Computed values

The cobalt-aluminum pair (Co_i–Al_Si) in diamond cubic Si [Fd-3m] (charge 0, spin 1, about C3v symmetry, nucleus: Si with 4 Si at 2.35 to 2.36 Å, 4.53 Å from the atom with the most spin, mean of 3 alike) was studied in DD-PBE0 on HSE06 geometries, where its spin-up minus spin-down electron count in the atom's Voronoi cell equals 0.007 electrons.
the reaction Rh(CH2CHCH2)3(g) + 21/2 H2(g) → Rh(s) + 9 CH4(g) was studied in r²SCAN+rVV10//rev-vdW-DF2 (remark: this method missed its lab check, putting depositions too far uphill), where its reaction energy from total electronic energies equals -11.49 eV, its Gibbs free energy change at 200 °C for gaseous reactants and products each at 1 bar equals -8.99 eV, its Gibbs free energy change at 300 °C for gaseous reactants and products each at 1 bar equals -8.79 eV and its Gibbs free energy change at 400 °C for gaseous reactants and products each at 1 bar equals -8.54 eV.
Within r²SCAN on r²SCAN+rVV10 geometries, a C atom (bonded to 2 O and C, and to N of the surface) of intact adsorbed acetic acid on TaN(100) (cubic, clean, distorted) (at a coverage of 0.65/nm²) (remark: the thin slab distorts; the surface is metastable, as it has a lower form; at best metastable, as a reacted form is lower) is found to have a ground-state QTAIM charge of C of 1.31 e, a net Bader charge of the core-ionized carbon atom, core-hole charge included of 0.16 e and a Bader electrons gained by the adsorbate upon core-hole creation (overestimates the charge transfer) of 0.98.
The carbon-aluminum pair (C_Si–Al_Si) in beta-Si3N4 [P6_3/m] (charge 0, spin 1/2, about C1 symmetry, nucleus: C with 3 N at 1.35 to 1.41 Å, part of the defect, 2.58 Å from the atom with the most spin) was studied in hybrid DFT (HSE06), where its isotropic HFCC for ¹³C equals 0.16 MHz, its ¹³C anisotropic hyperfine parameter b (A∥ = a + 2b) equals 0.78 MHz and its spin-up minus spin-down electron count in the atom's Voronoi cell equals -0.001 electrons.